Y3Mg3RhPtCu [P-6] by r²SCAN → absorption of a small sphere in water (400 to 700 nm) 20 μm²/μm³, absorption of a small sphere in water (700 to 1350 nm) 5.3 μm²/μm³
La5AlSe4 [I4/m] by r2SCAN+rVV10 → elastic constant (C11) 144 GPa, elastic constant (C12) 35.7 GPa, elastic constant (C13) 18.1 GPa, elastic constant (C33) 163 GPa, elastic constant (C44) 21.2 GPa, elastic constant (C66) 38.8 GPa
MgTiNiRh [F-43m] by r²SCAN → absorption of a small sphere in water (400 to 700 nm) 12 μm²/μm³, absorption of a small sphere in water (700 to 1350 nm) 6.8 μm²/μm³
NbPd12In3 [P4/mmm] by r²SCAN → nearest neighbours (Nb–Pd) 2.74 Å, nearest neighbours (Pd–Pd) 2.74 Å, nearest neighbours (Pd–In) 2.80 Å
Cs3AuSe2 [R-3c] by r2SCAN+rVV10 shifted to the HSE06 gap → refractive index at 589 nm (across c) 1.96, refractive index at 589 nm (along c) 2.30
La2Ru2Zn [Immm] by r²SCAN (remark: elastically unstable) → density 8.47 g/cm³
ScPtP [Pnma] by r²SCAN → plasma frequency 1.11 eV, rms Fermi velocity 3.81 ×10⁵ m/s, resistivity times mean free path 158 ×10⁻¹⁶ Ω m², lowest plasma frequency 1.03 eV, highest plasma frequency 1.22 eV, resistivity times mean free path along best axis 124 ×10⁻¹⁶ Ω m²
MnGe2 [I4/mcm] by r²SCAN → permittivity at 633 nm (ε1) 5.0, permittivity at 633 nm (ε2) 26
BaCrS3 [Pnma] by r²SCAN → formation energy -1.45 eV per atom
TbReB4 [Pbam] by r²SCAN → formation energy -0.65 eV per atom
Y2PtIn [P4/mmm] by r²SCAN → absorption of a small sphere in water (400 to 700 nm) 18 μm²/μm³, absorption of a small sphere in water (700 to 1350 nm) 7.0 μm²/μm³
BaPdAuGa2 [P4/nmm] by r²SCAN → colour CIELAB (L*) 86, colour CIELAB (a*) -2, colour CIELAB (b*) 12, colour CIELAB (C*) 12
K4Br2ClF [Imma] by r2SCAN+rVV10 → energy above hull 60 meV/atom, cohesive energy 3.35 eV/atom, density 2.62 g/cm³
V2WFe [Pmma] by r²SCAN → interband ε2 (3 eV) 22, interband ε2 (5 eV) 13
U2Ta6O19 [Cmcm] by r2SCAN+U → mean Bader charge (U) 2.67 e, mean Bader charge (Ta) 3.07 e, mean Bader charge (O) -1.25 e
Rh4Zn3Si [R-3m] by r²SCAN → nearest neighbours (Rh–Si) 2.45 Å, nearest neighbours (Rh–Zn) 2.51 Å